Simulation summary

* CTe$_2$ in P4$_2$/mnm: DFT (LDA) (remark: doubtful) CBM effective mass 0.98 m_e
* NaAg2AlF6 in Fm-3m: DFT (LDA) CBM effective mass 0.44 m_e
* XeF2 in I4/mmm, -0.75% uniaxial strain along [001]: DFT (LDA) CBM effective mass 1.00 m_e
* Mg$_6$S$_4$SeTe in Cm: DFT-PBEsol CBM effective mass 0.23 m_e